Calculated properties

| formula | space group | system | functional | V/N [Å³ per atom] |
|---|---|---|---|---|
| rhombohedral AlB3N3As | R3m | - | r2SCAN+rVV10 | 9 |
| half-Heusler ZrIrSb | - | -3.6% (001) biaxial strain | r2SCAN | 20 |